First-principles data

According to HSE06, Ca2Pd5Sn (space group No. 107) has a calculated E_g of 0.0 eV. According to HSE06, Ba3Mn2Ge4O14 (space group C2) has a calculated E_g of 3.2 eV. According to HSE06, KCuMgSe2 (space group No. 13) has a calculated E_g of 3.2 eV. According to HSE06, CrReAl (space group No. 107) has a calculated E_g of 0.0 eV. At the HSE06 level, nickelboussingaultite ((NH4)2Ni(SO4)2·6H2O) shows a calculated E_g of 6.5 eV. According to r2SCAN+U, TlBaPuCl6 (space group No. 9) has a calculated E_g of 1.9 eV. According to r2SCAN+rVV10, CsK3Te2 (space group No. 26) has a calculated E_g of 2.5 eV. At the HSE06 level, SrO2 (space group No. 15) shows a calculated E_g of 5.2 eV. At the HSE06 level, C4H10N4O2 (space group No. 15) shows a calculated E_g of 4.7 eV. According to HSE06, K3Mn2GeCl9 (space group P-3m1) has a calculated E_g of 3.8 eV. At the HSE06 level, Cs2KMn2Cl7 (space group I4/mmm) shows a calculated E_g of 5.5 eV. According to HSE06, RbLuGeSe3 (space group No. 11) has a calculated E_g of 1.5 eV. According to HSE06, K2MgHfS4 (space group No. 10) has a calculated E_g of 2.3 eV. According to HSE06, LuMoO4 (space group No. 15) has a calculated E_g of 1.5 eV. At the HSE06 level, C9H14Br2N4 (space group No. 11) shows a calculated E_g of 4.3 eV. At the r²SCAN level, NdCoGe3 (space group No. 107) (remark: 4f levels left out) shows a calculated E_g of 0.0 eV. At the HSE06 level, CsPuCl6 (space group No. 12) shows a calculated E_g of 2.1 eV. According to HSE06, CuNiS2 (space group Cmc21) has a calculated E_g of 0.4 eV. According to HSE06, MnCrF5 (space group C2/c) has a calculated E_g of 3.7 eV. At the HSE06 level, BaBiTeO6 (space group No. 149) shows a calculated E_g of 0.3 eV. At the HSE06 level, Rb3K3CdBr8 (space group R-3m) shows a calculated E_g of 4.6 eV. At the r2SCAN+rVV10 level, Sc3In3ZrSe8 (space group No. 166) shows a calculated E_g of 0.0 eV. At the HSE06 level, RbTmSeS (space group R3m) (remark: 4f levels left out) shows a calculated E_g of 2.9 eV. At the HSE06 level, Tl2ZnSnS4 (space group No. 121) shows a calculated E_g of 1.3 eV. According to HSE06, HgZnCl2 (space group No. 140) has a calculated E_g of 0.9 eV. At the r²SCAN level, ScMnFe4 (space group No. 216) shows a calculated E_g of 0.0 eV. According to HSE06, BaLa7Mg5Nb3O24 (space group Cm) has a calculated E_g of 4.5 eV. At the HSE06 level, Pr(HCO2)3 (space group R3m) (remark: 4f levels left out) shows a calculated E_g of 6.1 eV. At the HSE06 level, K3NaMg2Sn2 (space group No. 6) shows a calculated E_g of 0.3 eV. At the r2SCAN+rVV10 level, TlGaCl5 (space group No. 2) shows a calculated E_g of 2.5 eV. According to r²SCAN, Sr6Au3Zn (space group No. 11) has a calculated E_g of 0.0 eV. According to r²SCAN, Li3Y3VS8 (space group No. 166) has a calculated E_g of 0.6 eV.